RPBE//rev-vdW-DF2 predicts that splitting of chemisorbed SiBr2I into adsorbed SiBrI and a bromine adatom on Si-terminated TaSi2(10-12) has an Ea from the adsorbed reactant of 0.28 eV. rev-vdW-DF2 predicts that the reaction CH* → C* + H* on Hf/N-terminated HfN(100) (remark: this method missed its lab check; the program warned about an electronic state) has an Ea from the adsorbed reactant of 1.24 eV. optB88-vdW//rev-vdW-DF2 gives CHNH(a) → HCN(a) + H(a) on the Mo(111) facet (remark: the same calculation in rev-vdW-DF2 missed its lab check) an Ea from the adsorbed reactant of 0.92 eV. r²SCAN+rVV10//rev-vdW-DF2 predicts that the reaction (Cp)* → CHCHCHCHCH* on Si-terminated CoSi2(111) (remark: the same calculation in rev-vdW-DF2 missed its lab check) has an Ea from the adsorbed reactant of 0.93 eV.